Computed values

## monoclinic MgMnTe2 in Cm, monoclinic, +0.75% [001] uniaxial strain
DFT-PBEsol results
net moment: 0.00 μB per atom

## tetragonal PbTiO3
DFT-HSE06 results
calculated smallest direct gap: 3.913 eV

## wurtzite GaP in P63mc, -1.6% uniaxial strain along [0001]
DFT-PBEsol results
remark: doubtful
mean electronic relative permittivity: 10.32
expt.: unstrained GaP (zincblende, F-43m): electronic permittivity 9.04

## rock-salt InN in Fm-3m, cubic, +0.8% [001] uniaxial strain
DFT-PBEsol results
remark: doubtful
density of states within about 0.2 eV of the Fermi level: 0.024 states/eV per atom

## tetragonal SrGaSO2 in P4/mmm, tetragonal
PET-OMat-S (machine-learned potential) results
volume: 15.9 Å³ per atom

## Rb2TlVF6 in P-1
PBE+U results
volume: 19.6 Å³ per atom

## rhombohedral YInN2 in R-3m, rhombohedral
DFT-PBE results
mean electron mass: 0.16 electron masses

## AgCrTaO5 in C2/c
PBE+U results
net moment: 0.25 μB per atom